DFT results

crystal & space group & case & functional & V/N [Å³/atom] \\
\hline
ordered Ga0.25Sc0.5Al0.25N & #139 & 6 GPa & r²SCAN+D3(BJ)-ATM & 9.9 \\
CaZn5 & P6/mmm & - & DFT-PBEsol & 16.8 \\